With rev-vdW-DF2//r²SCAN+rVV10, we obtain for the reaction O-H* + MoOCl4 → O-MoOCl3* + HCl (first ligand exchange) on monoclinic HfO<sub>2</sub>(-111) with hydroxyl coverages of 2.3 OH/nm² (terminal) and 2.3 OH/nm² (bridging) (lateral cell area of 1.31 nm²) (remark: not checked against measurements; a surface atom is also pulled from its site) an overall reaction energy at the best site found, separated reactants to separated products of -1.37 eV.